Computed values

Sc2BiS (space group R-3m, rhombohedral); DFT-r2SCAN; Im ε_inter at ħω = 3 eV: 9.9; Im ε_inter at ħω = 5 eV: 8.4
Co2FeAl (space group P4/mmm); DFT-r2SCAN; Im ε_inter at ħω = 3 eV: 17; Im ε_inter at ħω = 5 eV: 6.5
Ca3PdSi3 (space group C2/m, monoclinic); DFT-r2SCAN; Im ε_inter at ħω = 0.5 eV: 28; Im ε_inter at ħω = 0.75 eV: 18; Im ε_inter at ħω = 1 eV: 13; Im ε_inter at ħω = 1.25 eV: 13; Im ε_inter at ħω = 1.5 eV: 11; Im ε_inter at ħω = 2 eV: 12
Ba2MgZn4Si3 (space group P-4m2, tetragonal); DFT-r2SCAN; Im ε_inter at ħω = 3 eV: 18; Im ε_inter at ħω = 5 eV: 6.4
VRh8 (space group I4/mmm, tetragonal); DFT-r2SCAN; Im ε_inter at ħω = 3 eV: 18; Im ε_inter at ħω = 5 eV: 4.4
CaNiCu2 (space group R3m, rhombohedral); DFT-r2SCAN; Im ε_inter at ħω = 0.5 eV: 27; Im ε_inter at ħω = 0.75 eV: 11; Im ε_inter at ħω = 1 eV: 12; Im ε_inter at ħω = 1.25 eV: 13; Im ε_inter at ħω = 1.5 eV: 14; Im ε_inter at ħω = 2 eV: 12
Zr3Ni8Pt (space group R3m, rhombohedral); DFT-r2SCAN; Im ε_inter at ħω = 0.5 eV: 112; Im ε_inter at ħω = 0.75 eV: 69; Im ε_inter at ħω = 1 eV: 57; Im ε_inter at ħω = 1.25 eV: 50; Im ε_inter at ħω = 1.5 eV: 44; Im ε_inter at ħω = 2 eV: 26
Fe6Ge2B (space group P-62m, hexagonal); DFT-r2SCAN; Im ε_inter at ħω = 0.5 eV: 59; Im ε_inter at ħω = 0.75 eV: 51; Im ε_inter at ħω = 1 eV: 41; Im ε_inter at ħω = 1.25 eV: 37; Im ε_inter at ħω = 1.5 eV: 34; Im ε_inter at ħω = 2 eV: 26
TlAg3MnSe4 (space group P-43m, cubic); r2SCAN+rVV10; Im ε_inter at ħω = 3 eV: 5.3; Im ε_inter at ħω = 5 eV: 7.0
Ca2Pd3As3 (space group Immm, orthorhombic); DFT-r2SCAN; Im ε_inter at ħω = 0.5 eV: 34; Im ε_inter at ħω = 0.75 eV: 36; Im ε_inter at ħω = 1 eV: 22; Im ε_inter at ħω = 1.25 eV: 17; Im ε_inter at ħω = 1.5 eV: 15; Im ε_inter at ħω = 2 eV: 12
MgFe6P4 (space group P-6m2, hexagonal); DFT-r2SCAN; Im ε_inter at ħω = 0.5 eV: 60; Im ε_inter at ħω = 0.75 eV: 45; Im ε_inter at ħω = 1 eV: 42; Im ε_inter at ħω = 1.25 eV: 31; Im ε_inter at ħω = 1.5 eV: 22; Im ε_inter at ħω = 2 eV: 18
WRu7 (space group P-6m2, hexagonal); DFT-r2SCAN; Im ε_inter at ħω = 0.5 eV: 144; Im ε_inter at ħω = 0.75 eV: 69; Im ε_inter at ħω = 1 eV: 49; Im ε_inter at ħω = 1.25 eV: 44; Im ε_inter at ħω = 1.5 eV: 45; Im ε_inter at ħω = 2 eV: 48
CaAuIn3 (space group P21/m); DFT-r2SCAN; Im ε_inter at ħω = 0.5 eV: 70; Im ε_inter at ħω = 0.75 eV: 47; Im ε_inter at ħω = 1 eV: 47; Im ε_inter at ħω = 1.25 eV: 38; Im ε_inter at ħω = 1.5 eV: 33; Im ε_inter at ħω = 2 eV: 25
Sc2ZrAl6 (space group P6/mmm, hexagonal); DFT-r2SCAN; Im ε_inter at ħω = 3 eV: 23; Im ε_inter at ħω = 5 eV: 11
Fe2Ga (space group P-62m, hexagonal); DFT-r2SCAN; Im ε_inter at ħω = 3 eV: 13; Im ε_inter at ħω = 5 eV: 6.9
Y2Pd6Sn (space group P-3m1, trigonal); DFT-r2SCAN; Im ε_inter at ħω = 3 eV: 12; Im ε_inter at ħω = 5 eV: 6.0